Formula, Symmetry, System, Functional, Calculated VBM–CBM gap [eV]
Mn2Fe5, P-1, -, HSE12s, 0.00
AuSn3Sb(100) surface, P21/c, 9.6 Å film, HISS, 0.00